We ran rev-vdW-DF2 on mercury at the indium position (HgIn) in InPdHf in No. 157 (1-in-9 replacement) (remark: doubtful: it includes the strain energy of another functional's geometry) and found that its substitution energy E_sub is 0.3 eV.

When aluminum at the lead position (AlPb) (next to 1 Se and 5 Te) in ordered PbSe0.25Te0.75 in No. 2 (1-in-16 replacement) is calculated with SevenNet-l3i5 (machine-learned potential), the substitution energy E_sub is 0.5 eV.

When tellurium at the selenium position (Te_{Se}) in VMo3S6Se2 in No. 44 (1-in-4 replacement) is calculated with r2SCAN+D3(BJ), the substitution energy E_sub is 0.8 eV.

When cadmium at the indium position (CdIn) in InPd2Ti2Sb in No. 43 (1-in-4 replacement) is calculated with HSE06 (remark: doubtful: it includes the strain energy of another functional's geometry), the substitution energy E_sub is 1.3 eV.

We ran HSE06 on cobalt at the nickel position (CoNi) in Ni2ScB in No. 153 (1-in-18 replacement) (remark: doubtful: it includes the strain energy of another functional's geometry) and found that its substitution energy E_sub is 0.8 eV.

When vanadium at the indium position in InPd in No. 221 (1-in-16 replacement) is calculated with HSE06 (remark: doubtful: the run may have ended in a false, metastable or unconverged electronic or spin state), the substitution energy E_sub is 0.6 eV.

When cadmium at the copper position (CdCu) in Al2Cu2AgPt3 in No. 47 (1-in-8 replacement) is calculated with SOGGA, the substitution energy E_sub is 0.7 eV.

When chlorine at the iodine position (ClI) in ZrIBr2 in No. 38 (1-in-8 replacement) is calculated with PET-OMAD-S+D3(BJ) (machine-learned potential), the substitution energy E_sub is -0.7 eV.

We ran SevenNet-l3i5 (machine-learned potential) on potassium at the barium position (KBa) (site 2 of 4) in Al13Ba7 in No. 164 (1-in-14 replacement) and found that its substitution energy E_sub is 1.0 eV.

We ran r2SCAN on zinc at the indium position (ZnIn) in InPd6Sb in No. 187 (1-in-6 replacement) and found that its substitution energy E_sub is 0.5 eV.

When lithium at the mercury position (LiHg) (site 2 of 3) in ordered Cd0.25Hg0.75Te in No. 160 (1-in-12 replacement) is calculated with r2SCAN, the substitution energy E_sub is -1.0 eV.

When indium at the aluminum position (InAl) in Al4Ag8Y in No. 12 (1-in-8 replacement) is calculated with HSE06, the substitution energy E_sub is 0.4 eV.

We ran r2SCAN on hafnium at the lanthanum position (HfLa) (next to 12 Ge) in IrLa2Ge3 in No. 191 (1-in-8 replacement) and found that its substitution energy E_sub is 2.6 eV.

When zinc at the magnesium position (ZnMg) in Sn2Mg in No. 155 (1-in-8 replacement) is calculated with r2SCAN (remark: doubtful: it includes the strain energy of another functional's geometry), the substitution energy E_sub is 0.6 eV.

When oxygen at the nitrogen position (ON) (site 5 of 5) in Al2In4N5P in No. 156 (1-in-15 replacement) is calculated with MACE-MPA-0 (machine-learned potential), the substitution energy E_sub is -2.5 eV.

We ran HSE06+D3(BJ) on arsenic at the selenium position (As_{Se}) (site 4 of 4) in NbMo2VSe8 in No. 187 (1-in-24 replacement) (remark: doubtful) and found that its substitution energy E_sub is 1.7 eV.

We ran PBEsol on iodine at the selenium position (ISe) in Zn3Se2Te in No. 44 (1-in-10 replacement) and found that its substitution energy E_sub is 1.7 eV.

When Ga substituting for Pt in PtPd2Al in I4/mcm (1 in 8) is calculated with PET-OMat-S (machine-learned potential), the substitution energy E_sub is -0.5 eV.

We ran r2SCAN+rVV10 on nitrogen at the oxygen position (NO) (next to 1 Ga) in GaMnCa2O5 in No. 8 (1-in-20 replacement) (remark: doubtful: it includes the strain energy of another functional's geometry) and found that its substitution energy E_sub is 3.9 eV.

We ran optB88-vdW on gold at the niobium position (AuNb) in C15 Cr2Nb (1-in-8 replacement) and found that its substitution energy E_sub is 0.5 eV.

When zinc at the platinum position (ZnPt) (site 1 of 4) in Pt9ZrMg2 in No. 123 (1-in-18 replacement) is calculated with PBEsol, the substitution energy E_sub is 0.3 eV.

We ran r2SCAN+SOC on Mo substituting for Nb (site 2 of 2) in Ti5Nb3CN7 in Cm (1 in 6) (remark: doubtful: it includes the strain energy of another functional's geometry) and found that its substitution energy E_sub is 1.5 eV.

When Ni substituting for Pd (9-fold site) in CaPd4Ga6 in P-6m2 (1 in 12) is calculated with r2SCAN, the substitution energy E_sub is 0.4 eV.

When cesium at the rubidium position (CsRb) in GaRbPH in No. 156 (1-in-9 replacement) is calculated with AM05 (remark: doubtful: it includes the strain energy of another functional's geometry), the substitution energy E_sub is 0.1 eV.

We ran PET-OMat-S (machine-learned potential) on lead at the indium position (PbIn) in InNaSe2 in No. 166 (1-in-7 replacement) and found that its substitution energy E_sub is 0.7 eV.

When molybdenum at the zirconium position (MoZr) in Ru2NbZr in No. 123 (1-in-8 replacement) is calculated with HSE06, the substitution energy E_sub is 0.8 eV.

When hafnium at the strontium position (HfSr) (16-fold site) in Ag11Sr3 in No. 12 (1-in-6 replacement) is calculated with PET-OMat-S (machine-learned potential), the substitution energy E_sub is 2.2 eV.

When selenium at the phosphorus position (SeP) (site 3 of 3) in In2NP in No. 8 (1-in-9 replacement) is calculated with MACE-MPA-0 (machine-learned potential), the substitution energy E_sub is -0.4 eV.

We ran SevenNet-l3i5 (machine-learned potential) on zinc at the indium position (ZnIn) in zinc blende InSb (1-in-16 replacement) and found that its substitution energy E_sub is 0.0 eV.

We ran r2SCAN on antimony at the sulfur position (SbS) (site 4 of 4) in Pb6MgS7 in No. 2 (1-in-14 replacement) and found that its substitution energy E_sub is 2.7 eV.

We ran r2SCAN on Sn substituting for Al in Hf2PdAl3 in P63/mmc (1 in 18) and found that its substitution energy E_sub is 0.8 eV.

When Y substituting for Ca in Ca2IrSn8 in P4/mmm (1 in 8) is calculated with LAK (remark: doubtful: it includes the strain energy of another functional's geometry), the substitution energy E_sub is -0.1 eV.